Computed values

r²SCAN+rVV10//rev-vdW-DF2 predicts that HCOO overlayer on Mo(111) (in-plane cell area 1.2 nm²) (remark: the surface itself rearranges; at best metastable in rev-vdW-DF2; a forced packing, past saturation) has an average formation energy per adsorbate at a coverage of 13.3 nm⁻², relative to gas-phase H$_{2}$O, CH$_{4}$ and H$_{2}$ of 1.56 eV.

r²SCAN+rVV10//rev-vdW-DF2 predicts that an adlayer of atomic O on Si-terminated IrSi(011) (axes b < a < c) (1.57 nm² cell) (remark: not checked against measurements; the surface itself rearranges; may be far too high, as forms that rebuild the surface were set aside) has an E$_{f}$ per adsorbate at 14.0 nm⁻² (average, referenced to O$_{2}$(g)) of -2.48 eV and an E$_{f}$ per adsorbate at 14.6 nm⁻² (average, referenced to O$_{2}$(g)) of -2.39 eV.

r²SCAN+rVV10//rev-vdW-DF2 predicts that SiH adlayer on Si-terminated NiSi$_{2}$(111) (in-plane cell area 1.15 nm²) (remark: not checked against measurements) has an average formation energy per adsorbate at a coverage of 0.9 nm⁻², relative to gas-phase SiH$_{4}$ and H$_{2}$ of -0.10 eV, an average formation energy per adsorbate at a coverage of 5.2 nm⁻², relative to gas-phase SiH$_{4}$ and H$_{2}$ of -0.53 eV and an average formation energy per adsorbate at a coverage of 9.5 nm⁻², relative to gas-phase SiH$_{4}$ and H$_{2}$ of -0.27 eV.

RPBE//rev-vdW-DF2 gives an adlayer of atomic Cl on Al-terminated RuAl(100) (1.07 nm² cell) (remark: not checked against measurements) an E$_{f}$ per adsorbate at 0.9 nm⁻² (average, referenced to Cl$_{2}$(g)) of -2.62 eV, an E$_{f}$ per adsorbate at 3.7 nm⁻² (average, referenced to Cl$_{2}$(g)) of -2.42 eV, an E$_{f}$ per adsorbate at 5.6 nm⁻² (average, referenced to Cl$_{2}$(g)) of -2.28 eV, an E$_{f}$ per adsorbate at 7.4 nm⁻² (average, referenced to Cl$_{2}$(g)) of -2.17 eV, an E$_{f}$ per adsorbate at 9.3 nm⁻² (average, referenced to Cl$_{2}$(g)) of -1.88 eV and an E$_{f}$ per adsorbate at 10.2 nm⁻² (average, referenced to Cl$_{2}$(g)) of -1.67 eV.

r²SCAN+rVV10//rev-vdW-DF2 predicts that an adlayer of atomic Cl on Rh(111) (1.01 nm² cell) (remark: the slab's lower magnetic state isn't used) has an E$_{f}$ per adsorbate at 8.9 nm⁻² (average, referenced to Cl$_{2}$(g)) of -2.01 eV, an E$_{f}$ per adsorbate at 10.9 nm⁻² (average, referenced to Cl$_{2}$(g)) of -1.71 eV and an E$_{f}$ per adsorbate at 11.9 nm⁻² (average, referenced to Cl$_{2}$(g)) of -1.61 eV.

r²SCAN+rVV10//rev-vdW-DF2 predicts that NH$_{2}$/t-WSi$_{2}$(112), Si-terminated surface (in-plane cell area 1.24 nm²) (remark: not checked against measurements; the surface itself rearranges; may be far too high, as forms that rebuild the surface were set aside) has an average formation energy per adsorbate at a coverage of 16.9 nm⁻², relative to gas-phase NH$_{3}$ and H$_{2}$ of -0.23 eV.

r²SCAN+rVV10//rev-vdW-DF2 predicts that CH$_{3}$O adlayer on Si-terminated Mo$_{5}$Si$_{3}$(110) (in-plane cell area 1.01 nm²) (remark: not checked against measurements; the surface itself rearranges; at best metastable in rev-vdW-DF2; may be far too high, as forms that rebuild the surface were set aside) has an average formation energy per adsorbate at a coverage of 13.9 nm⁻², relative to gas-phase CH$_{4}$, H$_{2}$O and H$_{2}$ of 1.26 eV.

optB88-vdW//rev-vdW-DF2 predicts that adsorbed layer of Ti atoms on Si-terminated C54-TiSi$_{2}$(111) (in-plane cell area 1.36 nm²) (remark: not checked against measurements; the surface itself rearranges; lies above a mixture of thinner and denser layers in rev-vdW-DF2; the program warned about an electronic state; may be far too high, as forms that rebuild the surface were set aside) has a mean formation energy per adsorbate at 5.9 per nm², against Ti(s) of -0.15 eV.

rev-vdW-DF2 predicts that surface-bound CH$_{3}$O on the mixed Hf/N-terminated (100) plane of HfN (in-plane cell area 1.03 nm²) (remark: not checked against measurements; lies above a mixture of thinner and denser layers in rev-vdW-DF2; the program warned about an electronic state) has an average formation energy per adsorbate at a coverage of 2.9 nm⁻², relative to gas-phase CH$_{4}$, H$_{2}$O and H$_{2}$ of -0.81 eV, an average formation energy per adsorbate at a coverage of 3.9 nm⁻², relative to gas-phase CH$_{4}$, H$_{2}$O and H$_{2}$ of -0.81 eV and an average formation energy per adsorbate at a coverage of 5.8 nm⁻², relative to gas-phase CH$_{4}$, H$_{2}$O and H$_{2}$ of -0.83 eV.

RPBE//rev-vdW-DF2 predicts that an adlayer of NH2 on Ni/Si-terminated NiSi(010) (axes b < a < c) (1.16 nm² cell) (remark: not checked against measurements; the surface itself rearranges; at best metastable in rev-vdW-DF2; lies above a mixture of thinner and denser layers in rev-vdW-DF2) has an average formation energy per adsorbate at a coverage of 10.4 nm⁻², relative to gas-phase NH$_{3}$ and H$_{2}$ of 0.09 eV.

r²SCAN+rVV10//rev-vdW-DF2 predicts that an adlayer of atomic O on Si-terminated HfSi(210) (axes b < c < a) (1.07 nm² cell) (remark: not checked against measurements) has an E$_{f}$ per adsorbate at 0.9 nm⁻² (average, referenced to O$_{2}$(g)) of -4.30 eV, an E$_{f}$ per adsorbate at 3.7 nm⁻² (average, referenced to O$_{2}$(g)) of -4.24 eV, an E$_{f}$ per adsorbate at 5.6 nm⁻² (average, referenced to O$_{2}$(g)) of -4.24 eV, an E$_{f}$ per adsorbate at 7.5 nm⁻² (average, referenced to O$_{2}$(g)) of -4.24 eV, an E$_{f}$ per adsorbate at 9.4 nm⁻² (average, referenced to O$_{2}$(g)) of -4.21 eV and an E$_{f}$ per adsorbate at 11.2 nm⁻² (average, referenced to O$_{2}$(g)) of -4.18 eV.

r²SCAN+rVV10//rev-vdW-DF2 predicts that nickel (111) substrate carrying an adsorbed layer of atomic nitrogen (in-plane cell area 0.85 nm²) (remark: not checked against measurements; at best metastable in rev-vdW-DF2; lies above a mixture of thinner and denser layers in rev-vdW-DF2; its magnetic state may differ from rev-vdW-DF2's; may be far too high, as forms that rebuild the surface were set aside) has an E$_{f}$ per adsorbate at 13.0 nm⁻² (average, referenced to N$_{2}$(g)) of 0.36 eV.

r²SCAN+rVV10//rev-vdW-DF2 predicts that an adlayer of Cp on Si-terminated MnP-type RhSi(011) (axes b < a < c) (in-plane cell area 1.58 nm²) (remark: not checked against measurements) has an average formation energy per adsorbate at a coverage of 5.1 nm⁻², relative to gas-phase CH$_{4}$ and H$_{2}$ of 6.21 eV.

optB88-vdW//rev-vdW-DF2 predicts that C$_{2}$H$_{5}$ overlayer on Ir(111) (in-plane cell area 1.03 nm²) has an average formation energy per adsorbate at a coverage of 6.8 nm⁻², relative to gas-phase CH$_{4}$ and H$_{2}$ of 1.07 eV, an average formation energy per adsorbate at a coverage of 7.8 nm⁻², relative to gas-phase CH$_{4}$ and H$_{2}$ of 1.28 eV and an average formation energy per adsorbate at a coverage of 8.7 nm⁻², relative to gas-phase CH$_{4}$ and H$_{2}$ of 1.58 eV.

rev-vdW-DF2 predicts that atomic Co on the Co/Si-terminated CoSi(100) surface (in-plane cell area 1.17 nm²) (remark: not checked against measurements; at best metastable in rev-vdW-DF2; lies above a mixture of thinner and denser layers in rev-vdW-DF2; may be far too high, as forms that rebuild the surface were set aside) has a mean formation energy per adsorbate at 15.4 per nm², against Co(s) of 0.49 eV.

r²SCAN+rVV10//rev-vdW-DF2 predicts that a layer of O(ads) on Si-terminated hex-MoSi$_{2}$(10$\bar{1}$1) (in-plane cell area 1.07 nm²) (remark: not checked against measurements; the surface itself rearranges) has an E$_{f}$ per adsorbate at 11.2 nm⁻² (average, referenced to O$_{2}$(g)) of -3.86 eV, an E$_{f}$ per adsorbate at 13.1 nm⁻² (average, referenced to O$_{2}$(g)) of -3.85 eV, an E$_{f}$ per adsorbate at 15.0 nm⁻² (average, referenced to O$_{2}$(g)) of -3.80 eV and an E$_{f}$ per adsorbate at 21.6 nm⁻² (average, referenced to O$_{2}$(g)) of -3.74 eV.

RPBE//rev-vdW-DF2 predicts that SiH$_{3}$ overlayer on Ru(10$\bar{1}$1) (in-plane cell area 0.93 nm²) (remark: at best metastable in rev-vdW-DF2) has an average formation energy per adsorbate at a coverage of 1.1 nm⁻², relative to gas-phase SiH$_{4}$ and H$_{2}$ of -1.98 eV, an average formation energy per adsorbate at a coverage of 2.2 nm⁻², relative to gas-phase SiH$_{4}$ and H$_{2}$ of -1.91 eV, an average formation energy per adsorbate at a coverage of 3.2 nm⁻², relative to gas-phase SiH$_{4}$ and H$_{2}$ of -1.83 eV, an average formation energy per adsorbate at a coverage of 4.3 nm⁻², relative to gas-phase SiH$_{4}$ and H$_{2}$ of -1.75 eV, an average formation energy per adsorbate at a coverage of 5.4 nm⁻², relative to gas-phase SiH$_{4}$ and H$_{2}$ of -1.53 eV and an average formation energy per adsorbate at a coverage of 6.5 nm⁻², relative to gas-phase SiH$_{4}$ and H$_{2}$ of -1.05 eV.

RPBE//rev-vdW-DF2 gives atomic O adlayer on Si-terminated Mo$_{3}$Si(110) (in-plane cell area 1.35 nm²) (remark: not checked against measurements; the surface itself rearranges; lies above a mixture of thinner and denser layers in rev-vdW-DF2) an E$_{f}$ per adsorbate at 17.7 nm⁻² (average, referenced to O$_{2}$(g)) of -2.43 eV.

r²SCAN+rVV10//rev-vdW-DF2 gives the NH(ads) layer on TaN(10$\bar{1}$1) (ε phase, N-term.) (in-plane cell area 1.12 nm²) (remark: not checked against measurements; the surface itself rearranges; lies above a mixture of thinner and denser layers in rev-vdW-DF2) an average formation energy per adsorbate at a coverage of 10.7 nm⁻², relative to gas-phase NH$_{3}$ and H$_{2}$ of -0.04 eV.

optB88-vdW//rev-vdW-DF2 predicts that SiH* on Ni-terminated δ-Ni$_{2}$Si(100) (b < a < c) (in-plane cell area 1.05 nm²) (remark: not checked against measurements; the surface itself rearranges; at best metastable in rev-vdW-DF2) has an average formation energy per adsorbate at a coverage of 17.2 nm⁻², relative to gas-phase SiH$_{4}$ and H$_{2}$ of 0.02 eV.

r²SCAN+rVV10//rev-vdW-DF2 predicts that an adlayer of NH on Pt(111) (1.29 nm² cell) (remark: the surface itself rearranges) has an average formation energy per adsorbate at a coverage of 9.3 nm⁻², relative to gas-phase NH$_{3}$ and H$_{2}$ of 0.96 eV and an average formation energy per adsorbate at a coverage of 11.7 nm⁻², relative to gas-phase NH$_{3}$ and H$_{2}$ of 1.19 eV.

r²SCAN+rVV10//rev-vdW-DF2 predicts that atomic F adlayer on Si-terminated TaSi$_{2}$(10$\bar{1}$2) (in-plane cell area 1.53 nm²) (remark: not checked against measurements) has an E$_{f}$ per adsorbate at 0.7 nm⁻² (average, referenced to F$_{2}$(g)) of -4.07 eV, an E$_{f}$ per adsorbate at 2.0 nm⁻² (average, referenced to F$_{2}$(g)) of -4.11 eV and an E$_{f}$ per adsorbate at 5.9 nm⁻² (average, referenced to F$_{2}$(g)) of -4.14 eV.

optB88-vdW//rev-vdW-DF2 gives acac adlayer on mixed Co/Si-terminated CoSi$_{2}$(110) (1.62 nm² cell, acac: acetylacetonate) (remark: not checked against measurements; the surface itself rearranges) an average formation energy per adsorbate at a coverage of 4.9 nm⁻², relative to gas-phase CH$_{4}$, H$_{2}$O and H$_{2}$ of 4.78 eV.

r²SCAN+rVV10//rev-vdW-DF2 gives an adlayer of MeCp on Si-terminated ZrSi2(021) (axes c < a < b) (1.53 nm² cell) (remark: not checked against measurements) an average formation energy per adsorbate at a coverage of 4.6 nm⁻², relative to gas-phase CH$_{4}$ and H$_{2}$ of 6.95 eV.